| formula | symmetry | case | method | result |
|---|---|---|---|---|
| single Cr atom on free-standing monolayer 1H-MoTe₂ with a single Mo vacancy | - | adatom at its binding site | r2SCAN+rVV10 | atoms-in-molecules (AIM) charge on Cr 0.80 e; local magnetic moment on the Cr atom from Hirshfeld partitioning 3.86 μ_B; total spin magnetic moment 2 μ_B; shortest Cr-Te distance 2.54 Å |
| quartz (SiO₂) | P3₂21, No. 154 | F-C pair (Fᵢ–C(O)), charge +1, atom: F with 1 C at 1.29 Å, part of the defect | r²SCAN | ground-state partial charge on fluorine from Bader analysis -0.62 e |